Calculations on the recoil ejection of SiF from the surface of H-terminated Si(100)-(2×1) (initially one H per dimer atom) with 6.8 H atoms per nm² replaced by F (1.18 nm² cell, 0 K, one simulation of a 8.461 eV kick along the outward normal to the whole SiF unit, which is anchored by 3 Si-Si bonds and whose Si sits 1.51 Å below the top atom) with r2SCAN molecular dynamics yield a magnetization integrated over the atomic spheres of the SiF at 9.01 fs of 0.00 μ_B, a magnetization integrated over the atomic spheres of the SiF at 18.86 fs of 0.00 μ_B, a magnetization integrated over the atomic spheres of the SiF at 30.74 fs of 0.17 μ_B, a magnetization integrated over the atomic spheres of the SiF at 45.5 fs of 0.13 μ_B, a magnetization integrated over the atomic spheres of the SiF at 61.26 fs of 0.00 μ_B and a magnetization integrated over the atomic spheres of the SiF at 81.16 fs of 0.00 μ_B.